Simulation summary

formula	symmetry	functional	electronic density of states near the Fermi level (within about 0.2 eV) [states/eV per atom]
Ge2 Nb1 Si4 W2	No. 107	hybrid DFT (HSE06)	0.177